First-principles data

When a V_Pd⁰ center (site 5 of 7) in In3Pd13 in Amm2 (Pd-rich environment, 32 atoms per supercell) is calculated with vdW-DF-cx (remark: doubtful: it includes the strain energy of another functional's geometry), the ΔEf is 1.58 eV.
We ran r²SCAN+D3(BJ)-ATM on a Vac_W⁰ center in WV2 in I4/mmm (V-rich environment, 27 atoms per supercell) and found that its ΔEf is 3.40 eV.
We ran OFR2 on a V_Ga⁰ center in Ga3PdPt2Mg3 in P31m (27-atom simulation cell, with respect to the elemental phases) (remark: doubtful: it includes the strain energy of another functional's geometry) and found that its ΔEf is 1.40 eV.
We ran r2SCAN on a He_i⁰ center in PtCs2P2 in Cmcm (30-atom simulation cell, with respect to the elemental phases) and found that its ΔEf is 0.37 eV.
When an Ag_Sb⁰ center in Ag2LiSbS4 in I-4 (32-atom simulation cell, with respect to the elemental phases) is calculated with LAK (remark: doubtful: it includes the strain energy of another functional's geometry), the ΔEf is 3.85 eV.
When a V_La⁰ center (3-fold site) in Ir2La5Sb in Fmmm (32-atom simulation cell, with respect to the elemental phases) is calculated with OFR2 (remark: doubtful: it includes the strain energy of another functional's geometry), the ΔEf is 1.87 eV.
When a neutral Ag vacancy (4-fold site) in Sr2Ag3GaAl4 in P-4m2 (30-atom cell, from the pure elements) is calculated with r2SCAN, the ΔEf is 0.86 eV.
When a neutral Te-on-Sn antisite (site 1 of 3) in AuSn3Te4 in R3m (32-atom cell, from the pure elements) is calculated with HSE06 (remark: doubtful: it includes the strain energy of another functional's geometry), the ΔEf is 1.00 eV.